Simulation summary

r2SCAN on r2SCAN+rVV10 geometries gives a Pbcn GeO2 (001) slab model (α-PbO2 prototype, 10 cation layers, no substrate) (indexed with a = 4.3 Å, b = 5.3 Å, c = 4.8 Å, no adsorbates) (remark: not checked against measurements) a γ_surf (mean of both faces) of 1.42 J m⁻².

r2SCAN+rVV10 predicts that a free-standing (211) film of 5 cation layers cut from antipolar orthorhombic (Pbca) Hf0.5Zr0.5O2 (indexed on a 10.0 × 5.2 × 5.1 Å cell, Hf and Zr in alternate planes, at +1.5% biaxial strain, bare) (remark: not checked against measurements; it may have no barrier to the lower form; only metastable) has a γ_surf (mean of both faces, relative to the equally strained crystal) of 1.62 J m⁻², a total energy referenced to the zero-strain bulk monoclinic phase (space group P21/c) of 510.0 meV per cation, an E_rel with respect to the lowest minimum located for this film of 14 meV per cation and an abs(E_vac(top face) − E_vac(bottom face)) of 0.05 eV.

one-shot HSE06 on r2SCAN+rVV10 orbitals and geometries gives a freestanding ZrO2 membrane with (010) faces and 6 cation layers, derived from the polar oIII polymorph (Pca2_1) (polar along c, each face carrying 2 NH3 per 27 Å² surface cell) (remark: not checked against measurements) a γ_surf (mean of both faces, relative to the crystal and free NH3 at 0 K) of 0.58 J m⁻² and a ΔE vs. bulk m-phase (P21/c) and free NH3 at 0 K of 224.2 meV per cation.

LDA on rescaled PBEsol geometries predicts that a (6-1-50) slab of Co in #194 (vicinal, unreconstructed, terrace plane: (10-10), terrace termination: short d_12, edge termination: 2nd lowest PBEsol energy, min. CN: 5 (Co)) (remark: not checked against measurements) has a γ_surf of 3.27 J m⁻². Experimentally, Co (phase not stated) has a mean surface energy of 1.95 J/m² (at melting point).

LDA on rescaled PBEsol geometries predicts that the (11 -1 1) facet of Ni in #225 (miscut from (100), without reconstruction) (remark: not checked against measurements) has a γ_surf of 2.94 J m⁻².

one-shot HSE06 on r2SCAN+rVV10 orbitals and geometries gives a substrate-free HfO2 film 6 cation layers thick, cut parallel to the (001) plane of the antipolar Pbca crystal (indexed with a = 10.0 Å, b = 5.2 Å, c = 5.0 Å, clean slab biaxially strained by -3%) (remark: not checked against measurements; it may have no barrier to the lower form; only metastable) a γ_surf (mean of both faces, relative to the equally strained crystal) of 1.83 J m⁻² and a total energy referenced to the zero-strain bulk monoclinic phase (space group P21/c) of 627.1 meV per cation.

r2SCAN on r2SCAN+rVV10 geometries predicts that an unsupported (-201) thin film of β-phase (C2/m) Ga2O3 with a thickness of 6 cation layers (1 exchanges of one O for 2 Cl on each face per 45 Å² cell, 2×1 supercell, hkl referred to 12.2 × 3.0 × 5.8 Å) (remark: not checked against measurements) has a γ_surf (mean of both faces, relative to the crystal and free HCl and H2O at 0 K) of 0.48 J m⁻², an energy relative to the bulk β (C2/m) phase and free HCl and H2O at 0 K of 111.4 meV per cation, a total-energy change per oxygen atom of the bare film replaced by 2 Cl, with uptake of HCl and release of H2O (exothermic if negative) of -1.686 eV and an abs(E_vac(top face) − E_vac(bottom face)) of 0.00 eV.

LDA on rescaled PBEsol geometries gives a (465) slab of Pt in #225 (miscut from (111), without reconstruction) (remark: not checked against measurements) a γ_surf of 2.15 J m⁻². Experiment gives Pt (Fm-3m) a mean surface energy of 2.28 J/m² (solid at melting point).

r2SCAN on r2SCAN+rVV10 geometries gives a freestanding (100)-oriented film of rocksalt GaN (Fm-3m, 8 cation layers thick) (2×2 surface unit cell, area 36 Å², H2O adsorbed on both sides, 3 on each) (remark: the same calculation in r2SCAN+rVV10 missed its lab check; it may have no barrier to the lower form; only metastable) a γ_surf (mean of both faces, relative to the crystal and free H2O at 0 K) of -1.25 J m⁻² and an energy of adsorption on the initially bare film, per H2O (negative when energetically favoured) of -1.730 eV.

HSE06 on r2SCAN+rVV10 geometries gives a free-standing (001) film of 5 cation layers cut from θ (C2/m) Al2O3 (indexed on a 11.8 × 2.9 × 5.6 Å cell, bare) (remark: not checked against measurements) a γ_surf (mean of both faces) of 1.76 J m⁻², an energy relative to the bulk α (corundum, R-3c) phase of 420.1 meV per cation and an abs(E_vac(top face) − E_vac(bottom face)) of 1.81 eV.